First-principles data

TiRhBa2O6 [Fm-3m, no. 225]
functional: r2SCAN
imaginary part of the dielectric constant due to interband transitions at 0.5 eV: 0.92
imaginary part of the dielectric constant due to interband transitions at 0.75 eV: 0.17
imaginary part of the dielectric constant due to interband transitions at 1 eV: 0.06
imaginary part of the dielectric constant due to interband transitions at 1.25 eV: 0.14
imaginary part of the dielectric constant due to interband transitions at 1.5 eV: 0.52
imaginary part of the dielectric constant due to interband transitions at 2 eV: 2.5

Al3Au2La [P6/mmm, no. 191]
functional: r2SCAN
mean Bader charge on lanthanum atoms: 1.53 e
mean Bader charge on gold atoms: -2.28 e
mean Bader charge on aluminum atoms: 1.01 e

Fe5Ti4Zr [P4/mmm, no. 123]
functional: r2SCAN
unscreened Drude plasma energy: 4.98 eV
lowest of the three principal unscreened plasma energies: 3.95 eV
energy of the lowest plasmon mode: 15.19 eV
solar absorptivity of the opaque material: 42 %
light transmittance τ_v of a 10 nm layer: 25 %
energy width ΔE of the hyperbolic window: 0.00 eV

Al3ZnSr2 [Cm, no. 8]
functional: r2SCAN
CIE L*: 81
CIE 1976 a* coordinate: -1
b* coordinate in CIELAB colour space: 1
C*_ab: 1

Gd2SrO4 [Pnma, no. 62]
functional: r2SCAN
hole effective mass along the a axis: 4.5 m_0
hole effective mass along the b axis: 5.8 m_0
m_h* along c: 6.6 m_0

BaNi2In [Pmma]
functional: r2SCAN
unscreened Drude plasma energy: 3.72 eV
lowest of the three principal unscreened plasma energies: 3.44 eV
energy of the lowest plasmon mode: 10.69 eV
quasi-static Q_LSPR (−ε_1/ε_2) at 633 nm: 0.13
solar absorptivity of the opaque material: 42 %
light transmittance τ_v of a 10 nm layer: 31 %

V4GaC2Sb [P-6m2]
functional: r2SCAN
N(E_F): 0.53 per eV per atom

aluminogermanate sodalite Al3Na4Ge3O12Cl
functional: r2SCAN
electric field gradient (EFG) V_zz at sodium nuclei: -0.112 ×10²¹ V/m²
asymmetry parameter η of the Na EFG tensor: 0.00
absolute value of the nuclear quadrupole coupling constant of sodium: 0.282 MHz
max. NQR freq. (Na): 0.141 MHz
electric field gradient (EFG) V_zz at aluminum nuclei: -0.089 ×10²¹ V/m²
asymmetry parameter η of the Al EFG tensor: 0.00